Simulation summary

When C10H5Cl4NS2 [P21] is calculated with r²SCAN+rVV10, the number of 3p electrons per sulfur atom in filled states is 3.8, the S 3p-band center vs. VBM (occupied states) is -3.48 eV, the number of 3p electrons per chlorine atom in filled states is 5.0 and the Cl 3p-band center vs. VBM (occupied states) is -3.43 eV.
We ran DFT-r2SCAN on LaYIrZn [F-43m] and found that its number of 5d electrons per lanthanum atom in filled states is 2.7, its occupied La 5d band center relative to the Fermi level is -2.39 eV, its number of 4f electrons per lanthanum atom in filled states is 0.2, its occupied La 4f band center relative to the Fermi level is -1.80 eV, its number of 4d electrons per yttrium atom in filled states is 2.1 and its occupied Y 4d band center relative to the Fermi level is -2.38 eV.